Calculated properties

Li7Hf14N18 (C2/m), (001) surface by r2SCAN → r²SCAN adsorption energy of OH -2.12 eV, r²SCAN adsorption energy of H2O -0.64 eV, r²SCAN relative adsorption energy ΔΔE_ads(OH − H2O) -1.47 eV
BaLa4Cu4Au (Cmcm) by PBEsol → bulk elastic modulus 48 GPa
Mg4Zn2As2Te3 (P63/mmc), (20-21) surface by r2SCAN+rVV10 (remark: perhaps lowered by a distortion) → surface energy γ 0.73 J m⁻²
Mg2Ni3Pt (R-3m), (10-17) surface by r2SCAN → surface energy γ 1.75 J m⁻²
Th2Ge3Te (Ama2) by r2SCAN → atomic volume 25.6 A^3/atom
M-YTaO4 by r2SCAN → bulk elastic modulus 165 GPa
TmTcN2 (Pnma) by r2SCAN → shear modulus 160 GPa, elastic modulus 394 GPa
Ba3Ag2O5 (Immm) by HSE06 → calculated electronic band gap 0.00 eV
BSBr (Pca21), (120) surface by r2SCAN+rVV10 → surface energy γ 0.23 J m⁻²
MgFeIr (P4/nmm) by r2SCAN → bulk elastic modulus 96 GPa
ordered K0.5Na0.5LaVO4 (P21/m), (001) surface by r2SCAN → surface energy γ 0.21 J m⁻²
AlPO4-31 (R-3) by r2SCAN → mass density 1.91 g cm⁻³, E_compound − E_competing phases 16 meV per atom, cohesive energy 5.90 eV/atom; vs experiment: AlPO4 (trigonal, P3121): density = 2.556 g/cm³ (single crystal, 298 K)
1T-VSe2, non-spin-polarized by r2SCAN+rVV10 → atomic volume 19.9 A^3/atom
HgBe7Te8 (F-43m) by r2SCAN+rVV10 → heat of formation -0.38 eV/atom
Nb4P2N3 (P-3m1) by r2SCAN → atomic volume 12.5 A^3/atom
NaBaHfSbO6 (P42/nnm) by HSE06 → heat of formation -2.52 eV/atom
monoclinic Cu2SiS3 (Cc) by r2SCAN+rVV10 → atomic volume 17.2 A^3/atom
Rh4In12H (Cmmm), non-spin-polarized by r2SCAN+rVV10 → mass density 8.28 g cm⁻³, cohesive energy 3.66 eV/atom, DOS at EF 0.274 per eV per atom
chalcopyrite ZnSiSb2 by HSE06 → calculated minimum direct energy gap 1.29 eV, calculated Eg^SOC 0.97 eV, mass density 5.07 g cm⁻³, E_compound − E_competing phases 49 meV per atom
Y2HfN3 (P-3m1) by r2SCAN → mass density 8.22 g cm⁻³, E_compound − E_competing phases 9 meV per atom, cohesive energy 6.80 eV/atom, DOS at EF 0.18 per eV per atom
Hf6C2N5 (P-3m1), (0001) surface by r2SCAN → surface energy γ 0.33 J m⁻²
GeSi2 (I41/amd) by r2SCAN → heat of formation 0.01 eV/atom
InAs3O9 (P-1) by derived from HSE06, and from the study of self-trapping (r2SCAN, with the carrier's self-interaction removed), with any spin-orbit correction → calculated separation of the self-trapped hole level from the CBM (any SOC correction included in the gap) 2.45 eV
SrNdAlGeO6 (R3) by HSE06 (remark: 4f levels left out) → calculated electronic band gap 5.51 eV
Ba2Pt2ZnIn (P-4m2), (001) surface by r2SCAN → surface energy γ 0.30 J m⁻²
Cu7HgW8O32 (C2) by r2SCAN+U → mass density 8.12 g cm⁻³, E_compound − E_competing phases 20 meV per atom
LiGeSi3As4 (Pbam), start: r²SCAN by GW (G0W0@r2SCAN) → calculated electronic band gap 1.49 eV
TaAu2 (I4/mmm), (001) surface by r2SCAN → surface energy γ 1.46 J m⁻²
ordered Ba0.5Ca0.5TiO3 (R3), ion: H, by: interstitial, directions: 3 by HSE06 (on a learned potential's structures, which DFT didn't relax again where its forces were small, with any size correction from that potential's own relaxations, and in HSE06's lattice) → 3D migration barrier of interstitial H (HSE06) 0.38 eV
Cu3PaTe4 (P-43m) by r2SCAN+rVV10 → bulk elastic modulus 32 GPa
AgAl2F7 (Imma), (010) surface by r2SCAN → surface energy γ 0.66 J m⁻²
Fe2Cr4O15 (C2) by r2SCAN+U+rVV10 → calculated minimum direct energy gap 1.96 eV